Within anisotropic Eliashberg theory in r2SCAN, Ti5ON4 (space group R-3m) is found to have an anisotropic Eliashberg Tc (r2SCAN) of 25.0 K. Zr4Ni4Sn3Sb (space group P-43m) was studied in anisotropic Eliashberg theory in r2SCAN, where its anisotropic Eliashberg Tc (r2SCAN) equals 0.0 K. YNb4TcRu4 (space group P4/m) was studied in anisotropic Eliashberg theory in r2SCAN, where its anisotropic Eliashberg Tc (r2SCAN) equals 5.8 K. Within anisotropic Eliashberg theory in r2SCAN, CaYRu4Si4 (space group P4/mmm) is found to have an anisotropic Eliashberg Tc (r2SCAN) of 0.0 K. Within anisotropic Eliashberg theory in r2SCAN, CaTi4N5 (space group R-3m) is found to have an anisotropic Eliashberg Tc (r2SCAN) of 11.4 K. D023 hafnium trialuminide was studied in anisotropic Eliashberg theory in r2SCAN, where its anisotropic Eliashberg Tc (r2SCAN) equals 0.0 K. Within anisotropic Eliashberg theory in r2SCAN, SrMg6Cd2 (space group P4/mmm) is found to have an anisotropic Eliashberg Tc (r2SCAN) of 0.0 K. Within anisotropic Eliashberg theory in r2SCAN, Ti5Ge3 (space group P6_3/mcm) is found to have an anisotropic Eliashberg Tc (r2SCAN) of 0.0 K. Within anisotropic Eliashberg theory in r2SCAN, CuIn2 (space group Fm-3m) is found to have an anisotropic Eliashberg Tc (r2SCAN) of 0.0 K. Within anisotropic Eliashberg theory in r2SCAN, Hf3Rh3Ge2Si (space group P-62m) is found to have an anisotropic Eliashberg Tc (r2SCAN) of 6.4 K. ReBe4Si (space group F-43m) was studied in anisotropic Eliashberg theory in r2SCAN, where its anisotropic Eliashberg Tc (r2SCAN) equals 9.1 K. Within anisotropic Eliashberg theory in r2SCAN, BaRh2H7 (space group Cmmm) is found to have an anisotropic Eliashberg Tc (r2SCAN) of 2.2 K.